formula & symmetry & case & theory & remark & result \\
\hline
Tl2Sn2TeS4 & C2/c & - & r²SCAN+rVV10 & - & crystallographic density Dx 6.01 g/cc; decomposition energy ΔEd (compound minus competing phases) 8 meV atom⁻¹; E_coh 3.41 eV per atom \\
CaNd2NS2 & P-3m1 & - & r²SCAN & 4f levels left out & computed bandgap energy 0.00 eV \\
Sc4NbN5 & I4/m & - & r²SCAN & - & electron mean free path–resistivity product λρ_0 14.3 10⁻¹⁶ Ω m²; resistivity–mean free path product along the most favorable axis 10.1 10⁻¹⁶ Ω m²; resistivity–mean free path product along the least favorable axis 18.2 10⁻¹⁶ Ω m²; charge-current spin polarization Pj (majority spin positive) 0.00 % \\
Zn4SbAsI2 & I-42m & (001) surface & r²SCAN+rVV10 & - & surface energy σ 0.36 J/m2 \\
Ca2Cu3Zn8Al6 & R-3m & (0001) surface & r²SCAN & - & surface energy σ 1.05 J/m2 \\
columbite-type MgV2O6 & Pbcn & - & HSE06 & - & net magnetic moment μ 0.00 μB/atom \\
Mn3NbO8 & C2/m & - & HSE06 & the magnetic order is undecided & net magnetic moment μ 0.00 μB/atom \\
Ga2SeS & P2/m & (001) surface & r²SCAN+rVV10 & - & surface energy σ 0.13 J/m2 \\